DFT results

| Formula | Symmetry | System | Theory | Result |
|---|---|---|---|---|
| cubic PbCdCs<sub>2</sub>Br<sub>6</sub> | #225 | (001) in-plane biaxial strain of +1% | PBEsol | harmonic mean of the directional hole effective masses 0.492 m0; total energy per atom referenced to zero strain 1.147 meV per atom; average in-plane stress (σ<sub>xx</sub> + σ<sub>yy</sub>)/2 (tensile > 0) 0.522 GPa |
| orthorhombic GeSiO<sub>4</sub> | #65 | - | r2SCAN | harmonic mean of the directional hole effective masses 1.275 m0; G<sub>H</sub> 183.0 GPa; aggregate Young's modulus Y (VRH) 451.5 GPa; polycrystalline Poisson's ratio ν (Hill average) 0.234; longitudinal wave velocity of the polycrystalline aggregate 9.925 km s⁻¹ |
| IrNbS | Pmn21 | - | r2SCAN | harmonic mean of the directional hole effective masses 0.433 m0 |
| orthorhombic Al<sub>2</sub>GaSb<sub>2</sub>As | #44 | - | LDA | harmonic mean of the directional hole effective masses 0.123 m0 |
| BiSeBr | Pnma | - | r²SCAN+D4 | harmonic mean of the directional hole effective masses 0.882 m0 |
| GaAlBN3 | P3m1 | - | rev-vdW-DF2 | harmonic mean of the directional hole effective masses 0.756 m0 |
| BaMgC2O6 | R-3c | at 16 GPa | PBEsol | harmonic mean of the directional hole effective masses 1.860 m0 |
| InGa2N3 | R3 | -1.2% biaxial strain in the (0001) plane | PBE | harmonic mean of the directional hole effective masses 0.256 m0; total energy per atom referenced to zero strain 4.051 meV per atom; average in-plane stress (σ<sub>xx</sub> + σ<sub>yy</sub>)/2 (tensile > 0) -4.024 GPa |